First-principles data

BaSrTa2O6 (Amm2, orthorhombic), at a pressure of 4 GPa; r²SCAN; calculated band gap: 0.00 eV